We ran r²SCAN+rVV10 on the ligand transfer O* + TiF4 → O-TiF3* + F*, which hands F to a top Si atom (originally bonded to 4 O) on amorphous SiO₂ with 1.4 free OH groups per square nanometre (surface unit cell of 1.45 nm²) (remark: one patch of a glass that a learned potential made; the site is in a strained three-membered ring; the surface is metastable, as it has a lower form) and found that its ZPE(TS) − ZPE(adsorbed state) is 0.01 eV, its zero-point correction to the apparent activation barrier, measured from the separated reactants is 0.05 eV, its zero-point energy correction to the pre-reaction adsorption energy is 0.03 eV and its zero-point contribution to the reaction energy, referenced to the separated reactants and taken to the product is 0.07 eV.